First-principles data

crystal  case  functional  remark  Gibbs energy change ΔG for forming the prereaction complex from the separated reactants at 25 °C [kJ mol⁻¹]  ΔG‡ (separated-reactant reference), TS with Si-O formation, Si-C cleavage, 3 H transfers, 25 °C [kJ mol⁻¹]  free energy of the product complex with respect to the isolated reactants at 25 °C [kJ mol⁻¹]
breaking of the Si-C bond by H2O attack on Si(OH)3-CH3 (a molecular model of low-k organosilicate) in aqueous media  microsolvated by 2 additional waters, in pure water, direct adduct-free channel  r2SCAN-D4/SMD//B3LYP-D4  this method missed its lab check  6.8  192.0  -82.9